Q: What does r²SCAN give for Ni interstitial at the (a+c)-type threading dislocation of mixed character in GaN (P6₃mc) (Burgers vector 1/3⟨11-23⟩, line along [0001], glide plane (1-100), lowest core structure found, one defect per 10.4 Å of line) (remark: this method missed its lab check in Si; the core shifts or is rebuilt, so it depends on the defects' spacing; may not be converged with the cell's size)?
A: The binding energy to the dislocation in charge state +1 (positive = attractive) is 4.36 eV, the binding energy to the dislocation in charge state +2 (positive = attractive) is 4.24 eV and the binding energy to the dislocation in charge state 0 (positive = attractive) is 4.54 eV.

Task: estimate the dielectric-dependent r²SCAN hybrid on r²SCAN geometries result for substitutional Mg on the Ga site at the Ga core of a Lomer dislocation in GaAs (F-43m) (Burgers vector 1/2⟨110⟩, line along ⟨110⟩, glide plane (001), core structure: 5/7 ring, one defect per 16.0 Å of line) (remark: the same calculation in r2SCAN missed its lab check in Si; includes the potential of a charged line, which depends on the cell; the crystal between the cell's cores is strongly sheared).
Answer: binding energy to the dislocation in charge state -1 (positive = attractive) 0.42 eV

Task: estimate the HSE06 on r²SCAN geometries result for substitutional Ni on the Si site at the Lomer dislocation core in Si (Fd-3m) (Burgers vector 1/2⟨110⟩, line along ⟨110⟩, glide plane (001), core structure: 5/7 ring, one defect per 15.4 Å of line) (remark: the same calculation in r2SCAN missed its lab check; the crystal between the cell's cores is strongly sheared).
Answer: dislocation binding energy with the Fermi level at the middle of the band gap, positive if attractive, defect charge -1 in the bulk and 0 at the dislocation core 1.17 eV, binding energy to the dislocation in charge state 0 (positive = attractive) 1.17 eV and binding energy to the dislocation in charge state -1 (positive = attractive) 1.15 eV

Task: estimate the r²SCAN on PBEsol geometries result for oxygen interstitial at a 71° mixed dislocation with Burgers vector b = 1/2⟨111⟩ in Mo (Im-3m) (Burgers vector 1/2⟨111⟩, line along ⟨111⟩, glide plane (110), one defect per 8.1 Å of line) (remark: this method missed its lab check in other metals).
Answer: binding energy to the dislocation (positive = attractive) 2.22 eV

Task: estimate the HSE06 on r²SCAN geometries result for substitutional O on the C site at the C-core 30° Shockley partial in the basal plane of SiC (P6₃mc) (4H polytype, Burgers vector 1/3⟨1-100⟩, line along ⟨11-20⟩, glide plane (0001), core structure: glide set, with its core atoms paired along the line, one defect per 12.3 Å of line) (remark: the same calculation in r2SCAN missed its lab check in Si).
Answer: binding energy to the dislocation (positive = attractive) at a Fermi level 0.46 eV above the VBM 2.04 eV and binding energy to the dislocation (positive = attractive) at a Fermi level 2.39 eV above the VBM 4.69 eV

Q: What does PBEsol give for Zn solute substituting for Cu at the edge dislocation with Burgers vector 1/2⟨110⟩ in Cu (Fm-3m) (Burgers vector 1/2⟨110⟩, line along ⟨112⟩, glide plane (111), one defect per 8.7 Å of line) (remark: the same calculation in r2SCAN missed its lab check)?
A: The binding energy to the dislocation (positive = attractive) is 0.09 eV.

Q: What does RPBE on PBEsol geometries give for Ti on Rh's site at the 1/2⟨110⟩ edge dislocation in Rh (Fm-3m) (Burgers vector 1/2⟨110⟩, line along ⟨112⟩, glide plane (111), one defect per 9.3 Å of line) (remark: the same calculation in r2SCAN missed its lab check in other metals)?
A: The binding energy to the dislocation (positive = attractive) is 0.26 eV.

Q: What does HSE06 on r²SCAN geometries give for Ge-site Ga impurity at the 90-degree Shockley partial dislocation in Ge (Fd-3m) (Burgers vector 1/6⟨112⟩, line along ⟨110⟩, glide plane (111), core structure: glide set, with the double-period reconstruction, one defect per 16.1 Å of line) (remark: the same calculation in r2SCAN missed its lab check in Si; an electronic state is unsure)?
A: The binding energy to the dislocation (positive = attractive) at a Fermi level 0.04 eV above the VBM is 0.28 eV and the binding energy to the dislocation (positive = attractive) at a Fermi level 0.61 eV above the VBM is 0.28 eV.